{"compound": "silicon (100) surface in the 2×1 reconstruction with one chlorine atom at each end of every dimer", "system": "etch step (*Si)2(*SiCl)Si• + SF6(g) → (*Si)2(*SiCl)SiF + SF5(g) (the dangling bond taking F from SF6), cell area 1.18 nm²", "method": "HSE06-D3(BJ)//r2SCAN+rVV10", "remark": "not checked against measurements", "adsorption energy before reaction (negative if bound) [eV]": -0.23, "reaction energy (from the separated reactants to the separated products) [eV]": -1.29, "reaction energy (from the separated reactants to the adsorbed products, before desorption) [eV]": -1.55, "desorption energy of the gaseous product [eV]": 0.26}
{"compound": "W(NtBu)2(NMe2)2 adsorbed on α-cristobalite SiO2(101) with 4.9 single silanols per nm²", "system": "non-dissociative adsorption, θ = 0.61 nm⁻²", "method": "ωB97M-V//r2SCAN+rVV10", "remark": "the same calculation in r2SCAN+rVV10 missed its lab check", "adsorption energy (negative if bound) [eV]": -1.06}